compound; symmetry; functional; result
ThO(CO3); Amm2; r²SCAN+rVV10; mean atomic volume 11.7 A^3/atom
LaAgAl4Ge2; R-3m; phonons alone in PBEsol, at 300 K; electronic mean free path ℓ at T = 300 K 14.0 nm
LiAuSn; P6_3/mmc, no. 194; DFT-r2SCAN; net magnetic moment μ 0.00 Bohr magnetons per atom
BaPbHf2S6; Pmn2_1, no. 31; r²SCAN+rVV10; net magnetic moment μ 0.00 Bohr magnetons per atom